Neutral cesium on the potassium site in CsKZnSn in Amm2 (32-site supercell, all Δμ = 0 relative to the elemental phases) was studied in r2SCAN+D3(BJ), where its defect formation enthalpy ΔHf equals -0.1 eV.

Within HSE06, a neutral vacant nickel site in VNiP in P-62m (27-site supercell, all Δμ = 0 relative to the elemental phases) (remark: doubtful: it includes the strain energy of another functional's geometry) is found to have a defect formation enthalpy ΔHf of 1.5 eV.

Within TPSS, a neutral vacant sulfur site (site 5 of 10) in Hf3ZrTaS10 in P3m1 (45-site supercell, all Δμ = 0 relative to the elemental phases) (remark: doubtful: it includes the strain energy of another functional's geometry) is found to have a defect formation enthalpy ΔHf of 3.3 eV.

A neutral N interstitial in Zr3Pt2PdZn3 in P31m (27-atom cell, from the pure elements) was studied in r2SCAN, where its defect formation enthalpy ΔHf equals -0.7 eV.

A neutral Sc-on-Zn antisite in Sc3Zn2Ga in P4/mmm (24-atom cell, from the pure elements) was studied in PET-MAD-S 1.6 (machine-learned potential), where its defect formation enthalpy ΔHf equals 1.5 eV.

Within HSE06, a neutral vacant lanthanum site in La4Ge3 in I-43d (28-atom supercell, Ge-rich conditions) (remark: doubtful: it includes the strain energy of another functional's geometry) is found to have a defect formation enthalpy ΔHf of 2.4 eV.

Within LDA, a neutral vacant aluminum site (next to 2 As and 2 Sb) in InAl3As2Sb2 in P-4m2 (32-site supercell, all Δμ = 0 relative to the elemental phases) (remark: doubtful: it includes the strain energy of another functional's geometry) is found to have a defect formation enthalpy ΔHf of 3.2 eV.

Neutral copper on the tin site (3-fold site) in ZrCuSn in P31m (27-site supercell, all Δμ = 0 relative to the elemental phases) was studied in HSE06 (remark: doubtful: it includes the strain energy of another functional's geometry), where its defect formation enthalpy ΔHf equals 1.2 eV.

Neutral manganese on the tungsten site in WCrMn4 in F-43m (24-site supercell, all Δμ = 0 relative to the elemental phases) was studied in TM (remark: doubtful: it includes the strain energy of another functional's geometry), where its defect formation enthalpy ΔHf equals 0.5 eV.

A neutral Zn-on-Mg antisite (site 1 of 3) in Mg5ZnO6 in P4/mmm (48-atom cell, from the pure elements) was studied in r2SCAN+D3(BJ), where its defect formation enthalpy ΔHf equals 2.9 eV.

A neutral vacant zinc site (site 4 of 6) in ordered ZnS0.125Se0.875 in P1 (32-site supercell, all Δμ = 0 relative to the elemental phases) was studied in r2SCAN+rVV10, where its defect formation enthalpy ΔHf equals 3.7 eV.

Within r2SCAN+D3(BJ), neutral selenium on the sulfur site in NbMoSSe3 in Pmm2 (24-site supercell, all Δμ = 0 relative to the elemental phases) is found to have a defect formation enthalpy ΔHf of 0.5 eV.